Computed values

Nb3Ru2Mo4 (P-3m1) | MACE-MPA-0 (machine-learned potential) | E_form: 0.00 eV/atom
CaSiAs2 (I-42d) | DFT-PBEsol | E_form: -0.56 eV/atom
ordered Ge0.5Si0.5O2 (P2221) | DFT-PBEsol | E_form: -2.24 eV/atom
ZrMo3S5Te3 (P3m1) | DFT (LDA) (remark: doubtful: it includes the strain energy of another functional's geometry) | E_form: -0.83 eV/atom
cesium tantalate (Cmmm) | DFT-r2SCAN | E_form: -2.68 eV/atom
strontium hafnium selenide (P-1) | DFT-r2SCAN | E_form: -1.80 eV/atom
ordered Mg0.5Zn0.5Ge0.5Si0.5P2 (I-4) | DFT-r2SCAN | E_form: -0.39 eV/atom
In3PTe2 (I4/mmm) | DFT-PBEsol | E_form: -0.17 eV/atom
Y2SnSe (R-3m) | DFT-HSE06 (remark: doubtful: it includes the strain energy of another functional's geometry) | E_form: -1.42 eV/atom
ZrAlSb2 (Amm2) | DFT-r2SCAN | E_form: -0.49 eV/atom
ordered Mg0.5Cd0.5S0.25Te0.75 (Cm) | DFT-PBEsol | E_form: -0.68 eV/atom
ordered AlP0.5As0.5 (R3m) | TM | E_form: -0.46 eV/atom
Ti2N2O (I4/mmm) | WC | E_form: -2.26 eV/atom
ordered Cs1.5Rb0.5CuAs0.5P0.5 (Pm) | DFT-PBEsol | E_form: -0.30 eV/atom
SrPb2S3 (P-3m1) | DFT-r2SCAN | E_form: -1.26 eV/atom
Ba2PbF6 (Immm) | optB88-vdW (remark: doubtful: it includes the strain energy of another functional's geometry) | E_form: -3.61 eV/atom